Calculated properties

PdCu4 [P42/m], neutral Pd vacancy | r2SCAN meta-GGA | change in total supercell magnetisation on introducing a vacancy 0.00 μ_B
monoclinic Mn1 Na2 O3 [C2/m], neutral V(Mn) center | r2SCAN+U | change in total supercell magnetisation on introducing a vacancy 5 μ_B
rhombohedral Ni1 O2 Zn1 [R-3m], neutral V(O) center | r2SCAN+U | change in total supercell magnetisation on introducing a vacancy 0.00 μ_B
SrNi4O8 [R-3m], neutral Ni vacancy | r2SCAN meta-GGA | change in total supercell magnetisation on introducing a vacancy 0.00 μ_B